Simulation summary

| compound | system | theory | remark | H − H(separated reactants) at 298 K [kJ/mol] |
|---|---|---|---|---|
| gas-phase ligand-exchange intermediate (reactants TaH(CH3)3Cl + BH3, products TaH2(CH3)3 + BH2Cl) | S = 0, new bonds formed and old bonds not yet broken | r²SCAN-D4//ωB97X-D3(BJ) | not checked against measurements | -92.1 |
| reactant complex of the gas-phase ligand exchange MoH2(EtCp)2 + AlCl3 → MoH(EtCp)2Cl + AlHCl2 | spin multiplicity 1 | PW6B95-D3(BJ)//ωB97X-D3(BJ) | not checked against measurements | -159.9 |
| the product complex of the gas-phase silylation Ni(EtCp)2 + SiH4 → Ni(EtCp)(SiH3) + EtCpH | triplet; EtCpH: 1-ethylcyclopentadiene | r²SCAN-D4//ωB97X-D3(BJ) | not checked against measurements | 92.9 |
| product complex of the gas-phase ligand exchange Ru(acac)3 + BH3 → RuH(acac)2 + BH2OC(CH3)(CHC(CH3)(O)) | doublet; acac: acetylacetonate | r²SCAN-D4//ωB97X-D3(BJ) | not checked against measurements | -108.3 |